Compound	Symmetry	Case	Theory	Remark	Energy of formation [eV]
ZrNbMoN3	#164	neutral H at an interstitial site (H_i), 48-site supercell, all Δμ = 0 relative to the elemental phases	r2SCAN+SOC	doubtful: it includes the strain energy of another functional's geometry	0.38
La8Sn5Te	#82	neutral missing Sn atom (V_Sn) (site 2 of 2), 28-site supercell, all Δμ = 0 relative to the elemental phases	DFT (PBEsol)	-	3.00